| Compound | System | Theory | Remark | Result |
|---|---|---|---|---|
| outdiffusion of atomic oxygen at the aluminum/nickel-terminated NiAl(110) surface | the most weakly bound atom of an adsorbed layer of 10.0 O atoms/nm² (7 per cell), with the others left on the surface, from its most stable site 2.15 to 4.3 Å deep to that up to 2.15 Å deep | r²SCAN+rVV10 + harmonic transition-state theory on rescaled rev-vdW-DF2 geometries and vibrations | not checked against measurements | log10 k (k in s⁻¹) at 200 °C 6.9; log10 k (k in s⁻¹) at 300 °C 8.0; log10 k (k in s⁻¹) at 400 °C 8.8 |
| subsurface B migration toward the Si-terminated (111) surface of TiSi2 (C54) | axes a < b < c, 1.5 B atoms/nm², from its most stable site up to 2.15 Å deep to that on the surface | r²SCAN+rVV10 + harmonic transition-state theory on rescaled rev-vdW-DF2 geometries and vibrations | not checked against measurements; the clean surface is partly reconstructed | log10 k (k in s⁻¹) at 200 °C 4.2; log10 k (k in s⁻¹) at 300 °C 5.7; log10 k (k in s⁻¹) at 400 °C 6.8 |
| nitrogen in-diffusion at Rh(111) | 1.8 N atoms/nm², from its most stable site on the surface to that up to 2.15 Å deep | BEEF-vdW + harmonic transition-state theory on rescaled rev-vdW-DF2 geometries and vibrations | - | log10 k (k in s⁻¹) at 200 °C -1.9; log10 k (k in s⁻¹) at 300 °C 0.7; log10 k (k in s⁻¹) at 400 °C 2.5 |
| hydrogenated amorphous silicon carbonitride (SiCN:H) with 39% H (modelled as Si36N22C28H54) | reaction Si-C + HF → Si-F + H-C of one molecule with one Si-C bond, at one 1.91 Å bond picked as typical, with the attacked Si bonded to 1 N and 3 C, and the leaving C to 4 Si at angles of 99°, 102° and 108° to the bond | transition-state theory on r²SCAN+rVV10 | not checked against measurements; the glass is a bond-switching model; may be several orders of magnitude too high; no tunnelling or back reaction | log₁₀ of the elementary-step rate constant in s⁻¹ once the molecule has reached the bond, at 25 °C -20.2; decadic logarithm of the rate in s⁻¹, normalised per bond, with the dissolved molecules in equilibrium with 1 bar of gas at 25 °C -21.0 |
| gas-phase reaction IrO2 → Ir + O2 | - | transition-state theory on r²SCAN-D4//PBE0-D3(BJ) with Lindemann falloff | the same calculation in ωB97M-V missed its lab check on main-group rates; the saddle lies below the separated products; the program warned about an electronic state; spin-orbit coupling is treated only roughly | log10 of the rate constant in s⁻¹ at 300 °C in 100 Pa of N2 -34.2 |
| carbon ingress at the θ-CuAl2(001) surface with Al termination | 1.4 C atoms/nm², from its most stable site up to 2.15 Å deep to that 2.15 to 4.3 Å deep | RPBE + harmonic transition-state theory on rescaled rev-vdW-DF2 geometries and vibrations | not checked against measurements | log10 k (k in s⁻¹) at 200 °C 8.4; log10 k (k in s⁻¹) at 300 °C 9.2; log10 k (k in s⁻¹) at 400 °C 9.8 |
| outward diffusion of O at the ferromagnetic Co(0001) surface | 2.1 O atoms/nm², from its most stable site 2.15 to 4.3 Å deep to that up to 2.15 Å deep | BEEF-vdW + harmonic transition-state theory on rescaled rev-vdW-DF2 geometries and vibrations | - | log10 k (k in s⁻¹) at 200 °C -4.5; log10 k (k in s⁻¹) at 300 °C -1.5; log10 k (k in s⁻¹) at 400 °C 0.7 |
| gas-phase reaction Al(C2H5)2(CH3O) → AlH(C2H5)2 + HCHO | - | transition-state theory on ωB97M(2)//PBE0-D3(BJ) with Lindemann falloff | the same calculation in ωB97M-V missed its lab check on main-group rates; the saddle lies below the separated products | log10 of the rate constant in s⁻¹ at 300 °C in 100 Pa of N2 -4.3 |